First-principles data

Crystal, System, Functional, Remark, Result
MoI4* → MoI3* + I* on Mo(110) precovered with 14.3 Zn/nm², 1.12 nm² cell, r2SCAN+rVV10//rev-vdW-DF2, the same calculation in rev-vdW-DF2 missed its lab check on clean surfaces' barriers, E_a from the adsorbed reactant 0.32 eV; apparent activation energy relative to the gas-phase reactant -3.01 eV
CH3CH(CH2)NC(CH3)NCH(CH3)CH3* → CH3CH(CH2)NC(CH2)NCH(CH3)CH3* + H* on the Ni/Si-terminated NiSi(010) surface (lattice parameters b < a < c), -, RPBE//rev-vdW-DF2, "may include a sideways shift of the top layer, which this method favours", E_a from the adsorbed reactant 0.90 eV
reaction Ru(CH3)Cp(CO)2* → Ru(CH2)Cp(CO)2* + H* on Ru(0001) precovered with 7.5 NH per nm², 1.59 nm² cell, RPBE//rev-vdW-DF2, "the layer has a lower arrangement that the search missed; the reactant is unbound in this method, so this means little", E_a from the adsorbed reactant 1.18 eV
H2* → 2 H* on NH-precovered Rh(111) (7.9 NH/nm²), 1.01 nm² cell, r2SCAN+rVV10//rev-vdW-DF2, "the same calculation in rev-vdW-DF2 missed its lab check on clean surfaces' barriers; the layer rearranges into a higher form than its reference, and a lower one may exist; the slab's lower magnetic state isn't used", E_a from the adsorbed reactant 0.16 eV; reverse activation barrier from the separately adsorbed products 0.47 eV; apparent activation energy relative to the gas-phase reactant 0.04 eV
elementary step Al(C2H5)2Cl* + * → Al(C2H5)2* + Cl* on NiAl(100) with Al termination, -, RPBE//rev-vdW-DF2, -, E_a from the adsorbed reactant 0.12 eV; apparent activation energy relative to the gas-phase reactant -0.85 eV
reaction CO* → C* + O* on Al-terminated RuAl(100) precovered with 11.2 CO per nm², 1.07 nm² cell, r2SCAN+rVV10//rev-vdW-DF2, the same calculation in rev-vdW-DF2 missed its lab check on clean surfaces' barriers; the surface itself rearranges, E_a from the adsorbed reactant 1.90 eV; apparent activation energy relative to the gas-phase reactant 1.82 eV
surface reaction N2H4(ads) → 2 NH2(ads) on Ir(111) with 1.9 preadsorbed Cp ligands per nm², 1.61 nm² cell, rev-vdW-DF2, this method missed its lab check on clean surfaces' barriers; the layer has a lower arrangement that the search missed, E_a from the adsorbed reactant 0.38 eV
the reaction PH2* → PH* + H* on Al/Cu-terminated θ-CuAl2(101), -, RPBE//rev-vdW-DF2, -, E_a from the adsorbed reactant 0.74 eV
"SiH3SiHSiH3(ads) → SiH3SiH(ads) + SiH3(ads) on HfSi(210) (Si termination, cell axes b < c < a)", -, rev-vdW-DF2, this method missed its lab check, E_a from the adsorbed reactant 0.47 eV
"SiI3_ad → SiI2_ad + I_ad on TiSi2(021) (C49 phase, Si termination, axes b > c > a)", -, rev-vdW-DF2, this method missed its lab check; the surface itself rearranges; an adsorbate has partly split; DFT didn't follow the whole path; the saddle is mainly another motion than the bond's breaking, E_a from the adsorbed reactant 0.23 eV
AlH2–F bond-breaking step AlH2F* → AlH2* + F* on Al-terminated D023-ZrAl3(110), -, rev-vdW-DF2, this method missed its lab check, E_a from the adsorbed reactant 0.51 eV; apparent activation energy relative to the gas-phase reactant -1.53 eV